First-principles data

α-AlF3(11-20), reaction Al(hfac)* + F* + Hhfac(g) → Al(hfac)2* + HF(g) at a top Al atom (originally bonded to 5 F), 1.39 nm² cell / HSE06-D3(BJ)//r2SCAN+rVV10 (remark: not checked against measurements; a state may be metastable) / reaction energy of the ligand's uptake: -0.39 eV
ScF3(100) at its fivefold site, reaction Sc* + F* + CH4(g) → Sc(CH3)* + HF(g) at a top Sc atom (originally bonded to 5 F), 1.62 nm² cell / ωB97M-V//r2SCAN+rVV10 (remark: not checked against measurements; a state may be metastable) / reaction energy of the ligand's uptake: 2.84 eV
amorphous HfO2 with 6.7 F per nm², reaction Hf* + pyridine(g) → Hf(py)* (py = pyridine) at a top Hf atom (originally bonded to 5 F and 1 O), 1.19 nm² cell / rev-vdW-DF2//r2SCAN+rVV10 (remark: not checked against measurements; a state may be metastable; one patch of a glass that a learned potential made; the surface is metastable, as it has a lower form) / reaction energy of the ligand's uptake: -1.08 eV
β-ZrF₄(-111) slab, reaction ZrBr* + F* + HBr(g) → ZrBr2* + HF(g) at a top Zr atom (originally bonded to 6 F), 1.80 nm² cell / HSE06-D3(BJ)//r2SCAN+rVV10 (remark: not checked against measurements; a state may be metastable) / reaction energy of the ligand's uptake: 0.38 eV
SnF₄(001) slab, reaction Sn(CH3)3* + F* + CH4(g) → Sn(CH3)4* + HF(g) at a top Sn atom (originally bonded to 6 F), 1.65 nm² cell / ωB97M-V//r2SCAN+rVV10 (remark: not checked against measurements; a state is an ion pair, not a neutral adsorbed molecule; a state may be metastable) / reaction energy of the ligand's uptake: 1.26 eV
five-coordinate site of GaF₃(01-12), reaction Ga* + PMe3(g) → Ga(PMe3)* at a top Ga atom (originally bonded to 5 F), 2.01 nm² cell / HSE06-D3(BJ)//r2SCAN+rVV10 (remark: not checked against measurements) / reaction energy of the ligand's uptake: -2.53 eV
CoCl₂(10-14) with a single CoCl₂ unit added, reaction Co(CH3)* + Cl* + CH4(g) → Co(CH3)2* + HCl(g) at the added Co atom (originally bonded to 4 Cl), 1.49 nm² cell / HSE06-D3(BJ)//r2SCAN+rVV10 (remark: not checked against measurements; another spin state is close in energy) / reaction energy of the ligand's uptake: 2.84 eV
HfF4(100), reaction Hf* + F* + iPrOH(g) → Hf(OiPr)* + HF(g) at a top Hf atom (originally bonded to 6 F), 1.52 nm² cell / r2SCAN+rVV10 (remark: not checked against measurements) / reaction energy of the ligand's uptake: -0.17 eV
LaF₃(0001) slab, reaction LaBr* + F* + SiBr4(g) → LaBr2* + SiFBr3(g) at a top La atom (originally bonded to 9 F), 1.33 nm² cell / RPBE//r2SCAN+rVV10 (remark: not checked against measurements) / reaction energy of the ligand's uptake: -0.39 eV
fluorinated w-ZnO(10-10) (11.9 F/nm²), reaction Zn* + F* + H(Me2amd)(g) → Zn(Me2amd)* + HF(g) (Me2amd = N,N'-dimethylacetamidinate) at a top Zn atom (originally bonded to 4 F and 1 O), 1.34 nm² cell / r2SCAN+rVV10 (remark: not checked against measurements; the surface is metastable, as it has a lower form) / reaction energy of the ligand's uptake: -0.50 eV
a-Al₂O₃ with 7.2 F/nm², reaction Al* + F* + SiBr4(g) → AlBr* + SiFBr3(g) at a top Al atom (originally bonded to 2 O and 2 F), 1.11 nm² cell / RPBE//r2SCAN+rVV10 (remark: not checked against measurements; one patch of a glass that a learned potential made; the surface is metastable, as it has a lower form) / reaction energy of the ligand's uptake: -0.13 eV
F-covered monoclinic ZrO₂(-111), 18.0 F atoms/nm², reaction ZrBr* + F* + HBr(g) → ZrBr2* + HF(g) at a top Zr atom (originally bonded to already come out onto the surface, 6.4 Å from its site, and has 6 F), in a rebuilt form of the surface, 1.33 nm² cell / RPBE//r2SCAN+rVV10 (remark: not checked against measurements; a state may be metastable; the surface has many rebuilt forms, and lower ones may exist; the surface is metastable, as it has a lower form) / reaction energy of the ligand's uptake: 0.38 eV
NiCl₂(10-14) with a single NiCl₂ unit added, reaction Ni(CH3)* + Cl* + CH4(g) → Ni(CH3)2* + HCl(g) at the added Ni atom (originally bonded to 4 Cl), 1.44 nm² cell / HSE06-D3(BJ)//r2SCAN+rVV10 (remark: not checked against measurements; another spin state is close in energy) / reaction energy of the ligand's uptake: 1.46 eV
bare (0001) surface of hexagonal La₂O₃, reaction La(hfac)* + Hhfac(g) → La(hfac)2* + H* (on O) at a top La atom (originally bonded to 6 O), 1.20 nm² cell / HSE06-D3(BJ)//r2SCAN+rVV10 (remark: not checked against measurements) / reaction energy of the ligand's uptake: -2.88 eV
ZnF₂(110) slab, reaction Zn* + F* + HCOOH(g) → Zn(HCOO)* + HF(g) at a top Zn atom (originally bonded to 5 F), 1.65 nm² cell / RPBE//r2SCAN+rVV10 (remark: not checked against measurements) / reaction energy of the ligand's uptake: -0.02 eV
InF₃(01-12) slab, reaction InBr2* + F* + HBr(g) → InBr3* + HF(g) at a top In atom (originally bonded to 6 F), 1.17 nm² cell / r2SCAN+rVV10 (remark: not checked against measurements; a state may be metastable) / reaction energy of the ligand's uptake: 0.02 eV
β-ZrF₄(100) slab, reaction Zr(NMe2)* + F* + Ga(NMe2)3(g) → Zr(NMe2)2* + GaF(NMe2)2(g) at a top Zr atom (originally bonded to 6 F), 1.54 nm² cell / r2SCAN+rVV10 (remark: not checked against measurements; a state may be metastable) / reaction energy of the ligand's uptake: 0.35 eV
α-cristobalite SiO₂(101) slab with a surface concentration of 4.9 F atoms per nm², reaction Si* + F* + NH3(g) → Si(NH2)* + HF(g) at a top Si atom (originally bonded to 3 O and 1 F), 1.63 nm² cell / rev-vdW-DF2//r2SCAN+rVV10 (remark: not checked against measurements) / reaction energy of the ligand's uptake: 0.70 eV
fluorinated bixbyite In2O3(111), with 3.4 F per nm², reaction InCl* + F* + HCl(g) → InCl2* + HF(g) at a top In atom (originally bonded to 3 O and 3 F), 1.78 nm² cell / rev-vdW-DF2//r2SCAN+rVV10 (remark: not checked against measurements; a state may be metastable) / reaction energy of the ligand's uptake: -0.31 eV
adsorbate-free β-Ga₂O₃(010), reaction Ga* + HCOOH(g) → Ga(HCOO)* + H* (on O) at a top Ga atom (originally bonded to 3 O), 1.37 nm² cell / ωB97M-V//r2SCAN+rVV10 (remark: not checked against measurements; the surface is metastable, as it has a lower form) / reaction energy of the ligand's uptake: -3.49 eV
Cu(111) with a single adatom, reaction CuI* + PMe3(g) → CuI(PMe3)* at the added Cu atom (originally bonded to 3 Cu), 1.37 nm² cell / r2SCAN+rVV10 (remark: not checked against measurements) / reaction energy of the ligand's uptake: -1.99 eV
fluorine-terminated rutile SnO₂(110) at 9.3 F nm⁻², reaction Sn(CH3)* + F* + Al(CH3)3(g) → Sn(CH3)2* + AlF(CH3)2(g) at a top Sn atom (originally bonded to 5 O and 1 F), 1.29 nm² cell / RPBE//r2SCAN+rVV10 (remark: not checked against measurements; a state may be metastable; sensitive to the slab's thickness) / reaction energy of the ligand's uptake: 0.03 eV
AlOF in the amorphous phase, reaction Al* + F* + HCOOH(g) → Al(HCOO)* + HF(g) at a top Al atom (originally bonded to 4 F and 2 O), in a rebuilt form of the surface, 1.39 nm² cell / ωB97M-V//r2SCAN+rVV10 (remark: not checked against measurements; one site of one small amorphous model) / reaction energy of the ligand's uptake: -0.84 eV
NiF₂(110) slab, reaction Ni* + F* + Sn(acac)2(g) → Ni(acac)* + SnF(acac)(g) at a top Ni atom (originally bonded to 5 F), 1.20 nm² cell / rev-vdW-DF2//r2SCAN+rVV10 (remark: not checked against measurements) / reaction energy of the ligand's uptake: -0.87 eV